wurtzite AlN with Be on 25% of the cation sites and Ge on 25% of the cation sites, stress-free, one quasi-random Al24Be12Ge12N48 cell by r2SCAN+rVV10 -> effective coordination number of Al 3.9, mean Al bond length 1.876 angstrom, effective coordination number of Be 3.8, mean Be bond length 1.794 angstrom, effective coordination number of Ge 3.9, mean Ge bond length 1.861 angstrom
AlN (wurtzite), Ga content 16.7% of cation sites, stress-free, one quasi-random Al40Ga8N48 cell by r2SCAN+rVV10 -> effective coordination number of Al 4.0, mean Al bond length 1.890 angstrom, effective coordination number of Ga 4.0, mean Ga bond length 1.942 angstrom, effective coordination number of N 4.0, mean N bond length 1.897 angstrom
hafnium-doped wurtzite Al0.67Sc0.33N (12.5% of the cation sites) with 4.17% compensating cation vacancies, stress-free, one quasi-random Al24Sc16Hf6N48 cell by r2SCAN+rVV10 -> effective coordination number of Al 3.9, mean Al bond length 1.909 angstrom, effective coordination number of Sc 4.2, mean Sc bond length 2.106 angstrom, effective coordination number of Hf 4.4, mean Hf bond length 2.083 angstrom
Al/Ta co-doped tetragonal HfO2 (P42/nmc) with 6.25% Al and 6.25% Ta on the cation sites, clamped to the polar phase's (001) plane at -2% biaxial strain, in its own lowest orientation, one quasi-random Hf28Al2Ta2O64 cell by r2SCAN+rVV10 (remark: the tetragonal cell is distorted, and is tetragonal only on average) -> effective coordination number of Al 4.0, mean Al bond length 1.796 angstrom, effective coordination number of Hf 6.3, mean Hf bond length 2.108 angstrom, effective coordination number of Ta 6.2, mean Ta bond length 2.024 angstrom
O-deficient, Al-doped monoclinic HfO2 (P21/c), 6.25% of cation sites holding Al and 1.56% of O sites empty for charge neutrality, clamped to the polar phase's (001) plane at -1% biaxial strain, in its own lowest orientation, one quasi-random Hf30Al2O63 cell by r2SCAN+rVV10 -> effective coordination number of Al 5.2, mean Al bond length 1.923 angstrom, effective coordination number of Hf 6.6, mean Hf bond length 2.111 angstrom, effective coordination number of O 3.3, mean O bond length 2.099 angstrom
vacancy-compensated Be-doped wurtzite AlN (Be on 12.5% of cation sites, vacancies on 4.17% of N sites), stress-free, one quasi-random Al42Be6N46 cell by r2SCAN+rVV10 -> effective coordination number of Al 3.9, mean Al bond length 1.882 angstrom, effective coordination number of Be 3.1, mean Be bond length 1.712 angstrom, effective coordination number of N 3.9, mean N bond length 1.857 angstrom
Al0.75Sc0.25N, layered hexagonal, buckling suppressed by constraint, Ga dopant on 16.7% of cation sites, clamped to the wurtzite phase's (0001) plane at +1% biaxial strain, one quasi-random Al28Sc12Ga8N48 cell by r2SCAN+rVV10 -> effective coordination number of Al 3.6, mean Al bond length 1.868 angstrom, effective coordination number of Ga 3.4, mean Ga bond length 1.893 angstrom, effective coordination number of Sc 4.4, mean Sc bond length 2.054 angstrom
AlN, layered hexagonal, buckling suppressed by constraint, Sc dopant on 37.5% of cation sites, stress-free, one quasi-random Al30Sc18N48 cell by r2SCAN+rVV10 -> effective coordination number of Al 4.6, mean Al bond length 1.983 angstrom, effective coordination number of Sc 4.8, mean Sc bond length 2.110 angstrom, effective coordination number of N 4.6, mean N bond length 2.023 angstrom
vacancy-compensated Al-doped Pca2₁ Hf0.5Zr0.5O2, Al on 6.25% of cation sites and vacancies on 1.56% of O sites, clamped to the polar phase's (001) plane at +3% biaxial strain, in its own lowest orientation, one quasi-random Hf15Zr15Al2O63 cell by r2SCAN+rVV10 -> effective coordination number of Al 5.0, mean Al bond length 1.908 angstrom, effective coordination number of Hf 6.2, mean Hf bond length 2.122 angstrom, effective coordination number of Zr 6.2, mean Zr bond length 2.140 angstrom
AlN (wurtzite), B content 4.17% of cation sites, (0001) film at -1% biaxial strain, one quasi-random Al46B2N48 cell by r2SCAN+rVV10 -> effective coordination number of Al 4.0, mean Al bond length 1.876 angstrom, effective coordination number of B 4.0, mean B bond length 1.657 angstrom, effective coordination number of N 3.9, mean N bond length 1.860 angstrom
planar-constrained layered hexagonal phase of AlN with 4.17% of the cations replaced by Mg and 4.17% of the anions by O, stress-free, one quasi-random Al46Mg2N46O2 cell by r2SCAN+rVV10 -> effective coordination number of Al 4.7, mean Al bond length 1.943 angstrom, effective coordination number of Mg 4.9, mean Mg bond length 2.055 angstrom, effective coordination number of N 4.7, mean N bond length 1.945 angstrom
(Zn, Hf)-codoped AlN in the rocksalt structure (4.17% and 4.17% of cation sites, respectively), stress-free, one quasi-random Al44Zn2Hf2N48 cell by r2SCAN+rVV10 -> effective coordination number of Al 5.9, mean Al bond length 2.027 angstrom, effective coordination number of Hf 6.0, mean Hf bond length 2.123 angstrom, effective coordination number of Zn 5.9, mean Zn bond length 2.135 angstrom
wurtzite AlN co-doped with Zn (16.7% of cation sites) and Ge (16.7% of cation sites), stress-free, one quasi-random Al32Zn8Ge8N48 cell by r2SCAN+rVV10 -> effective coordination number of Al 3.9, mean Al bond length 1.886 angstrom, effective coordination number of Zn 3.9, mean Zn bond length 2.014 angstrom, effective coordination number of Ge 3.9, mean Ge bond length 1.870 angstrom
Al0.83Sc0.17N (wurtzite), Lu content 8.33% of cation sites, stress-free, one quasi-random Al36Sc8Lu4N48 cell by r2SCAN+rVV10 -> effective coordination number of Al 4.0, mean Al bond length 1.906 angstrom, effective coordination number of Lu 4.0, mean Lu bond length 2.141 angstrom, effective coordination number of Sc 4.0, mean Sc bond length 2.074 angstrom
wurtzite AlN co-doped with Ca (16.7% of cation sites) and Hf (16.7% of cation sites), (0001) film at 0% biaxial strain, one quasi-random Al32Ca8Hf8N48 cell by r2SCAN+rVV10 -> effective coordination number of Al 3.9, mean Al bond length 1.910 angstrom, effective coordination number of Ca 4.0, mean Ca bond length 2.279 angstrom, effective coordination number of Hf 4.0, mean Hf bond length 2.047 angstrom
wurtzite AlN co-doped with Mg (12.5% of cation sites) and Mo (4.17% of cation sites), stress-free, one quasi-random Al40Mg6Mo2N48 cell by r2SCAN+rVV10 -> effective coordination number of Al 3.9, mean Al bond length 1.888 angstrom, effective coordination number of Mg 3.9, mean Mg bond length 2.045 angstrom, effective coordination number of Mo 3.9, mean Mo bond length 1.867 angstrom
O-doped layered hexagonal Al0.67Sc0.33N, held flat, with O on 6.25% of anion sites and 2.08% of cation sites vacant for compensation, stress-free, one quasi-random Al31Sc16N45O3 cell by r2SCAN+rVV10 -> effective coordination number of Al 4.5, mean Al bond length 1.969 angstrom, effective coordination number of Sc 4.8, mean Sc bond length 2.102 angstrom, effective coordination number of N 4.5, mean N bond length 2.009 angstrom
zinc-blende Al0.67Sc0.33N doped with 18.8% Be on the cation sublattice and compensated by 6.25% vacancies on the N sublattice, stress-free, one quasi-random Al23Sc16Be9N45 cell by r2SCAN+rVV10 -> effective coordination number of Al 3.9, mean Al bond length 1.902 angstrom, effective coordination number of Sc 3.8, mean Sc bond length 2.074 angstrom, effective coordination number of Be 2.9, mean Be bond length 1.680 angstrom
layered hexagonal (held flat) AlN, clamped to the wurtzite phase's (0001) plane at -3% biaxial strain by r2SCAN+rVV10 -> effective coordination number of Al 3.1, mean Al bond length 1.744 angstrom, effective coordination number of N 3.1, mean N bond length 1.744 angstrom
layered hexagonal (held flat) AlN with Zn on 25% of the cation sites and V on 12.5% of the cation sites, stress-free, one quasi-random Al30Zn12V6N48 cell by r2SCAN+rVV10 -> effective coordination number of Al 4.4, mean Al bond length 1.937 angstrom, effective coordination number of V 4.0, mean V bond length 1.870 angstrom, effective coordination number of Zn 4.3, mean Zn bond length 2.042 angstrom
AlN (wurtzite), Y content 33.3% of cation sites, (0001) film at -2% biaxial strain, one quasi-random Al32Y16N48 cell by r2SCAN+rVV10 -> effective coordination number of Al 3.9, mean Al bond length 1.909 angstrom, effective coordination number of Y 4.0, mean Y bond length 2.213 angstrom, effective coordination number of N 3.4, mean N bond length 1.952 angstrom
AlN (wurtzite), B content 8.33% of cation sites, (0001) film at +1% biaxial strain, one quasi-random Al44B4N48 cell by r2SCAN+rVV10 -> effective coordination number of Al 4.0, mean Al bond length 1.892 angstrom, effective coordination number of B 4.0, mean B bond length 1.668 angstrom, effective coordination number of N 3.8, mean N bond length 1.860 angstrom
P21/c ZrO2 co-doped with 6.25% Al and 6.25% Gd on the cation sublattice, charge-compensated by vacancies on 3.12% of O sites, stress-free, one quasi-random Zr28Al2Gd2O62 cell by r2SCAN+rVV10 -> effective coordination number of Al 5.2, mean Al bond length 1.920 angstrom, effective coordination number of Zr 6.5, mean Zr bond length 2.133 angstrom, effective coordination number of Gd 6.8, mean Gd bond length 2.303 angstrom
zincblende Al0.75Sc0.25N with 18.8% Zr and 6.25% charge-compensating vacancies on the cation sublattice, stress-free, one quasi-random Al24Sc12Zr9N48 cell by r2SCAN+rVV10 -> effective coordination number of Al 4.0, mean Al bond length 1.908 angstrom, effective coordination number of Sc 4.1, mean Sc bond length 2.110 angstrom, effective coordination number of Zr 4.0, mean Zr bond length 2.068 angstrom